{"formula": "(001)-oriented Bi₂Ca surface", "sg": "#63", "case": "11.3 Å film", "xc": "r2SCAN meta-GGA", "surface formation energy [J/m^2]": 0.6}
{"formula": "(110)-oriented C1b MnNiSb surface", "case": "6.2 Å film", "xc": "DFT-LDA", "magnetic moment per atom [μB per atom]": 1.3}